1. orthorhombic Hf6Nb2CrIn3 (Cmmm, no. 65): PBEsol formation energy per atom -0.1 eV atom⁻¹